Simulation summary

Sc4Hf3S12 (space group C2/m) / r2SCAN+rVV10 / volumetric mass density: 4.42 g/cm³ / decomposition energy (negative if stable): 29 meV/atom / crystal binding energy relative to isolated atoms: 5.88 eV per atom
RbZr3CoP2S2 (space group R-3m) / DFT (r2SCAN) / formation energy per atom: -1.52 eV per atom
Ge3I4Br2 (space group Fdd2) / r2SCAN+rVV10 / modulus of rigidity: 8 GPa / elastic modulus: 20 GPa
Fe2SbAs3 (space group P21) / r2SCAN+rVV10 / magnetic moment per atom: 0.00 μ_B/atom
Ti15S28 (space group P-3) / r2SCAN+rVV10 / modulus of rigidity: 35 GPa / elastic modulus: 84 GPa
PbLu15W7TcO48 (space group P1) / r2SCANh / calculated bandgap energy: 1.80 eV
(01-12) In9Sn7OTe15 surface (space group R3m) / r2SCAN+rVV10 / specific surface energy: 0.38 J/m2
barium tantalum sulfide (Ba4Ta2S9) (space group Imm2) / DFT (r2SCAN) / volumetric mass density: 4.70 g/cm³ / crystal binding energy relative to isolated atoms: 5.24 eV per atom